Calculated properties

formula; space group; theory; remark; volume [Å^3/atom]
BaMoO₈Tl₂W; R3m, no. 160; SevenNet-0 (machine-learned potential); -; 20
Ag₃Cu₃La₂Sr; P-62m, no. 189; PET-OMAD-S (machine-learned potential); doubtful: it relaxed to a cell whose proportions differ from the given one's by over 8%; 22